Calculated properties

interstitial H near the interface of nitrided SiO2 on the polar faces of 4H-SiC, 1.1 Å into the amorphous SiO2 from interface 1, the Si face, (0001), of 4H-SiC against nitrided SiO2, bonded to 1 C at charge +2, bonded to 1 Si at charge -1 | HSE06 (remark: one site in one model; one charge is only metastable; includes a wider rearrangement of the stack; this method missed its lab check) | (+2/+1) charge transition level above the VBM of 4H-SiC -0.26 eV | E_C − ε(+2/+1) of 4H-SiC 3.39 eV | thermodynamic transition level ε(+2/+1) relative to the valence band maximum of amorphous SiO2 2.29 eV | conduction band minimum of amorphous SiO2 minus the (+2/+1) charge transition level 5.18 eV
missing O atom near the interface of Al2O3 with 4H-SiC(0001), 0.5 Å into the amorphous Al2O3 from interface 2, the C face, (000-1), of 4H-SiC against Al2O3, at a site bonded to 1 Al + 1 C | TASK (remark: one site in one model; a metastable level in HSE06; includes a wider rearrangement of the stack; the carrier is trapped on other atoms nearby; not converged with the cell's size; the same calculation in HSE06 missed its lab check) | (0/-1) charge transition level above the VBM of 4H-SiC 0.95 eV | (-1/-2) charge transition level above the VBM of 4H-SiC 0.66 eV